DFT results

* Ta3W2C5 (R-3m), biaxial ε∥ = +3%, (0001) plane: DFT-r2SCAN strain along the (0001) plane normal -2.231 %
* ordered Cd0.2Hg0.2Zn0.6S (R3m), biaxial ε∥ = -1.6%, (0001) plane: DFT-r2SCAN strain along the (0001) plane normal 1.150 %
* WHfS4 (P-6m2), biaxial ε∥ = +1.6%, (0001) plane: rev-vdW-DF2 strain along the (0001) plane normal -0.589 %
* ordered GaTe0.5Se0.5 (P3m1), biaxial ε∥ = +2.4%, (0001) plane: PBE+D3(BJ) strain along the (0001) plane normal -1.711 %
* TiMoN2 (P-6m2), biaxial ε∥ = -0.8%, (0001) plane: DFT-PBE strain along the (0001) plane normal 0.289 %
* PbSi5C6 (P3m1), -1.2% biaxial strain in the (0001) plane: DFT-PBE strain along the (0001) plane normal 0.271 %
* ordered Cd0.5Hg0.5S0.5Te0.5 (P3m1), biaxial ε∥ = +0.8%, (0001) plane: DFT-PBEsol strain along the (0001) plane normal -0.650 %
* In4Ga3P2As5 (R3m), biaxial ε∥ = -2.4%, (0001) plane: DFT-PBE strain along the (0001) plane normal 1.258 %
* RuCoNiSi6 (P3m1), biaxial ε∥ = -1.5%, (0001) plane: DFT (LDA) (remark: doubtful) strain along the (0001) plane normal 2.052 %
* WMo7N8 (P3m1), -3% biaxial strain in the (0001) plane: DFT-PBE strain along the (0001) plane normal 1.946 %
* Mg3SeTe2 (P3m1), +0.5% biaxial strain in the (0001) plane: DFT-PBEsol strain along the (0001) plane normal -0.421 %
* Ge2VSbTe5 (P3m1), biaxial ε∥ = -1.5%, (0001) plane: rev-vdW-DF2 strain along the (0001) plane normal 1.357 %
* Ge2SbGaTe5 (P3m1), biaxial ε∥ = -1%, (0001) plane: rev-vdW-DF2 strain along the (0001) plane normal 1.112 %
* Pt2TlS3 (P-3m1), -0.75% biaxial strain in the (0001) plane: DFT-PBE strain along the (0001) plane normal 1.152 %
* ScMg2Se3F (P-6m2), biaxial ε∥ = -3%, (0001) plane: DFT-PBEsol strain along the (0001) plane normal 1.822 %
* Hf2Ti2C3N (R-3m), biaxial ε∥ = -1%, (0001) plane: DFT-PBEsol strain along the (0001) plane normal 0.525 %